First-principles data

[DFT-HSE06] Mg3ZnAl3 in P6_3/m, gallium substitutional on aluminum, 1 of 12 replaced (remark: doubtful: it includes the strain energy of another functional's geometry): substitution energy = -0.1 eV
[vdW-DF-C09] Co4Pt4Ni in I4/mmm (remark: doubtful: it includes the strain energy of another functional's geometry): formation energy = 0.0 eV/atom
[DFT (LDA)] PtCu2Al in P4/mmm, neutral Al-on-Pt antisite, 32-atom cell: density of electronic states g(E) within roughly 0.4 eV on either side of the Fermi level = 0.361 states/eV per atom
[TM] Fe2TiO5 in C2/c, tantalum substitutional on titanium, 1 of 4 replaced: net spin magnetisation per cell = 0.966 μB, maximum local spin moment = 3.831 μB
[optB88-vdW] NbRh2Zn in I4/mmm, (100) surface, film thickness 8.1 Å: work function = 4.8 eV
[DFT-HSE06] CaZn2Al2 in I4/mmm, (100) surface, film thickness 8.2 Å: calculated energy band gap = 0.0 eV
[DFT-PBEsol] cubic Nb3Sn, germanium substitutional on niobium, 1 of 24 replaced: substitution energy = 0.0 eV
[DFT-r2SCAN] Hf5NbIn2 in C2/m, zinc substitutional on indium, 1 of 8 replaced: substitution energy = 0.4 eV